{"compound": "NiSnSb2S6", "space_group": "P21", "method": "r²SCAN+rVV10", "largest atomic moment [μB]": 1.38, "magnetisation [T]": 0.00, "lead of parallel spins over the best other order [meV per magnetic atom]": -21}
{"compound": "Fe6Hf3H8", "space_group": "I4_1/a", "system": "(0 0 1) slab", "method": "DFT (r2SCAN)", "surface energy [J/m²]": 1.32}
{"compound": "Ag2PdMo", "space_group": "C2/m", "method": "DFT (r2SCAN)", "net magnetic moment [μB per atom]": 0.00}
{"compound": "InB", "space_group": "C2/m", "method": "DFT (r2SCAN)", "density [g/cm³]": 5.96, "cohesive energy [eV/atom]": 4.25, "states at Fermi level [per eV per atom]": 0.22}
{"compound": "Fe2OAs4F25", "space_group": "Pmc2_1", "method": "r²SCAN+U+rVV10", "volume [Å³ per atom]": 13.1}
{"compound": "Mn3PtSi4", "space_group": "R3", "method": "DFT (r2SCAN)", "formation energy [eV per atom]": -0.33}
{"compound": "InNi3P5", "space_group": "Pmn2_1", "method": "r²SCAN+rVV10", "formation energy [eV per atom]": -0.38}
{"compound": "Rb7K2Pt2C4I5", "space_group": "P21/m", "method": "r²SCAN+rVV10", "shear modulus [GPa]": 10, "Young's modulus [GPa]": 26}